First-principles data

1. densified non-crystalline SiO₂, reaction Si-O + NH3 → Si-NH2 + H-O of one molecule with one Si-O bond, one bond chosen as representative, 1.62 Å long, coordination 4 O at the attacked Si and 2 Si at the leaving O, angle at that O 137°: r2SCAN on r2SCAN+rVV10 geometries (remark: barely checked against measurements; the glass is a bond-switching model; probably about 0.2 eV too low, to judge by coupled cluster on molecules; the attacked bond doesn't fully break) transition state energy ETS (referenced to the free gas and pristine glass) 2.61 eV
2. a single O adatom on Zr(0001): DFT (PBEsol) dTS(ad–Zr), shortest, lowest-barrier hop 1.99 angstrom, height above the topmost atom of the clean surface at the saddle point of the lowest-barrier hop 1.20 angstrom, size of the adatom's Hirshfeld spin moment at the activated state of the easiest hop 0.00 Bohr magnetons
3. gaseous Al(O2CH)2, name: bis(formato)aluminium: G0W0@ωB97X-D3(BJ)//ωB97X-D3(BJ) (remark: not checked against measurements) negative of the energy of occupied level 13 relative to vacuum, counted from the highest, degenerate levels grouped 21.6 eV, negative of the energy of occupied level 14 relative to vacuum, counted from the highest, degenerate levels grouped 31.3 eV, negative of the energy of occupied level 15 relative to vacuum, counted from the highest, degenerate levels grouped 34.7 eV
4. SiH₃SiH₂SiH₂ adsorbate on a C54-type TiSi₂(111) slab with Si termination and 4.4 preadsorbed CH₃CH(CH₃)O per nm², surface cell area 1.36 nm²: rev-vdW-DF2 (remark: this method missed its lab check on clean surfaces; the surface itself rearranges; the layer rearranges into a higher form than its reference, and a lower one may exist; the layer has a lower arrangement that the search missed; the search may have missed a lower arrangement of the layer) formation energy relative to SiH₄(g) and H₂(g) 0.58 eV, ΔE_ads relative to the clean surface (positive = weaker adsorption) 1.38 eV
5. oxidative addition Ir(CH₂CHCH₂)(CO)₂(g) + CH₄(g) → IrH(CH₂CHCH₂)(CH₃)(CO)₂(g): transition-state theory with Eckart tunneling on r2SCAN-D4//ωB97X-D3(BJ) (remark: the same calculation in ωB97M-V missed its lab check on rates; may be far slower at low pressure) log10 of the bimolecular rate constant in cm³/(molecule·s) at 100 °C (high-pressure limit) -31.1, log10 of the bimolecular rate constant in cm³/(molecule·s) at 200 °C (high-pressure limit) -27.3, log10 of the bimolecular rate constant in cm³/(molecule·s) at 300 °C (high-pressure limit) -24.7, log10 of the bimolecular rate constant in cm³/(molecule·s) at 400 °C (high-pressure limit) -22.9
6. aluminum nitride, (Ga_{Al} + C_{N}) complex, q = +1, S = 1, approximate C1 symmetry: r2SCAN on HSE06 geometries spin population summed over all Al atoms 0.17 electrons, spin population summed over all C atoms 1.16 electrons, spin population summed over all Ga atoms 0.02 electrons, spin population summed over all N atoms 0.65 electrons
7. molybdenum phosphide (P6̄m2), Rh_{Mo} center: DFT (r2SCAN) (remark: not checked against measurements) Rh impurity formation energy, referenced to bulk Rh and bulk Mo 1.12 eV
8. α-SnO (P4/nmm), vacancy of O next to interstitial H, charge +1, Cs but nearly D2d symmetry: DFT (r2SCAN) (remark: the H fills the vacancy) ⟨d(H–Sn)⟩ (defect H, 3 neighbors, 72-site cell, 1 k-point) 2.322 angstrom, total magnetic moment (spin contribution) 0 Bohr magnetons
9. MoF₆ adsorbed on hydroxylated β-Ga₂O₃(010) with 5.8 terminal OH and 5.8 bridging OH per nm², 0.73 intact molecules per nm²: r2SCAN+rVV10 (remark: not checked against measurements; at best metastable, as a reacted form is lower in r2SCAN+rVV10; a bond of the surface opens) adsorption energy (negative if bound) -1.54 eV
10. the gas-phase reaction Zr(SiMe3)(OMe)3 → Zr(OMe)3 + SiMe3: a collision-limit estimate on ωB97M(2)//PBE0-D3(BJ) (remark: not checked against measurements) log10 of an upper bound on the high-pressure rate constant in s⁻¹ at 400 °C 0.2
11. Al-doped orthorhombic Pbcn HfO₂ with 12.5% of cation sites doped and charge-compensating O vacancies on 3.12% of O sites, epitaxially strained to the (001) plane of the polar phase at 0% biaxial strain, in its own lowest-energy orientation, single Hf₂₈Al₄O₆₂ SQS: HSE06 on r2SCAN+rVV10 geometries (remark: not checked against measurements; a more distorted form of the stress-free polar phase is lower) HOMO offset relative to the polar Pca2_1 film, with levels aligned at the anions -0.21 eV, E_CBM − E_CBM(polar Pca21 film), aligned at the anions -0.05 eV
12. amorphous In-Ga-Zn-O (In:Ga:Zn = 3:1:1), In atom (neighbours O at 2.11, 2.15, 2.18, 2.21 and 2.36 Å; H at 1.84 Å; nearest metal Ga at 3.14 Å; 1.84 Å from the defect) at an O vacancy with one H 3.6 Å away (charge -1; as H on metal; the missing O was bonded to 3 In; the metals nearest to the vacant site are Ga at 1.7 Å, In at 1.7 Å, In at 2.3 Å, In at 3.1 Å and In at 3.1 Å): DFT (r2SCAN) (remark: not checked against measurements; a learned potential made the glass; it may ionize in a larger cell; metals trap two of the electrons, and in HSE06 such forms are almost never as stable as charge +1; without the cell's charged background, about 0.2 eV higher per unit of positive charge; with the core hole its sign may differ) initial-state contribution to the In 1s binding energy shift from the average over In atoms in the defect-free film 0.08 eV, initial-state In 1s core-level shift (CLS) from the same atom's binding energy in the pristine structure 0.29 eV
13. interstitial hydrogen in amorphous tin zinc oxide (Sn:Zn = 1:1), averaged over sites: hybrid DFT (HSE06) (remark: a learned potential made the glass; not checked against measurements; only 5 of 18 sites gave a value; in r2SCAN it would probably ionise first at most sites; a larger cell would probably lower r2SCAN's barrier at some sites) easiest single-hop barrier for conversion of metal-bound hydrogen to hydroxyl, charge state -1 0.78 eV
14. amorphous In-Ga-Zn oxide (In:Ga:Zn = 1:3:2), O atom (bonded to 3 Ga; 3.49 Å from the defect) at interstitial H (charge +1; as a hydroxyl; nearest metals Ga at 2.3 Å, Zn at 2.4 Å, Zn at 2.4 Å, Ga at 2.7 Å and Zn at 2.7 Å): DFT (r2SCAN) (remark: not checked against measurements; a learned potential made the glass; without the cell's charged background, about 0.2 eV higher per unit of positive charge; with the core hole its sign may differ) initial-state contribution to the O 1s binding energy shift from the average over O atoms in the defect-free film 0.27 eV, initial-state O 1s core-level shift (CLS) from the same atom's binding energy in the pristine structure 0.04 eV
15. amorphous-phase In₂O₃, In atom (bonded to 5 O; to 6 O without the defect; 2.62 Å from the defect) at an O vacancy with one H 2.6 Å away (charge -1; as H on metal; the missing O was bonded to 4 In; the metals nearest to the vacant site are In at 1.8 Å, In at 2.1 Å, In at 2.3 Å, In at 3.0 Å and In at 3.9 Å): DFT (r2SCAN) (remark: such values missed their lab check, which had only other elements; a learned potential made the glass; it may ionize in a larger cell; metals trap two of the electrons, and in HSE06 such forms are almost never as stable as charge +1) ¹¹⁵In nuclear quadrupole coupling constant (C_Q) 292 MHz, ηQ 0.67
16. reconstruction of clean monoclinic HfO₂(001) in which 2 Cl were then put in place of O at 0.9 per nm², recoil ejection of HfCl from the surface, outward normal recoil of the entire HfCl group, E = 20.65 eV (4 Hf-O bonds to the substrate, Hf depth 1.77 Å from the topmost atom), 1.06 nm² lateral cell, 0 K, 1 trajectory, ejected fragment = kicked atoms + ligands carried along − any that split off: r2SCAN molecular dynamics (remark: may be off, as the trajectory didn't conserve energy well) μ of the departing fragment within its integration spheres at 13.51 fs 0.00 Bohr magnetons, μ of the departing fragment within its integration spheres at 26.5 fs 0.00 Bohr magnetons, μ of the departing fragment within its integration spheres at 39.99 fs 0.00 Bohr magnetons, μ of the departing fragment within its integration spheres at 53.78 fs 0.00 Bohr magnetons, μ of the departing fragment within its integration spheres at 73.38 fs 0.00 Bohr magnetons, μ of the departing fragment within its integration spheres at 93.4 fs 0.00 Bohr magnetons